CrIr in P4/mmm, No. 123, (101) surface plane, film thickness 4.3 Å by PBEsol -> work function Φ 5.11 eV
BaPt$_3$ in R$\bar{3}$m, No. 166, (10$\bar{1}$0) surface plane, film thickness 5.2 Å by LDA -> work function Φ 3.23 eV
C54 TiSi2 in Fddd, (110) surface, 4.1 Å film by PBEsol (remark: doubtful) -> work function Φ 3.82 eV [expt.: TiSi2 (Fddd): work function 4 eV]
CoPt$_4$Zn in P4/mmm, No. 123, (110) surface plane, film thickness 7.7 Å by r2SCAN -> work function Φ 5.19 eV